Calculated properties

1. O-site N with added H close to the a-HfO2/a-InGaZn4O7 interface, 6.7 Å deep in a-InGaZn4O7, measured from interface 1: r²SCAN (remark: one site in one model; a metastable level in HSE06; the glass itself may hold the carrier; the passivant doesn't stay bonded at the defect; includes a wider rearrangement of the stack; an unsure charge correction; its depth differs with its charge; the same calculation in HSE06 missed its lab check) (+6/+5) charge transition level above the VBM of amorphous InGaZn4O7 1.24 eV
2. O-site C with added H close to the a-Al2O3/a-InGaZn4O7 interface, 6.6 Å deep in a-InGaZn4O7, measured from interface 1: HSE06 (remark: one site in one model; one charge is only metastable; the glass itself may hold the carrier; the passivant doesn't stay bonded at the defect; includes a wider rearrangement of the stack; an unsure charge correction; its depth differs with its charge; this method missed its lab check) (+5/+4) charge transition level above the VBM of amorphous InGaZn4O7 3.37 eV